Calculated properties

pristine α-Al2O3(0001), C atom (in C2H3O2; bonded to 2 O and C) of reacted acetic acid (split into C2H3O2 (on Al) and H (on O)), adsorption density 0.73 nm⁻² by HSE06 ΔSCF on r2SCAN+rVV10 geometries (remark: other products may be lower; less sure, as electrons probably drifted into a level that the hole pulls down) => binding energy E_b of the carbon 1s level with respect to the vacuum level of the surface without adsorbates (calibrated to one measured line) 294.28 eV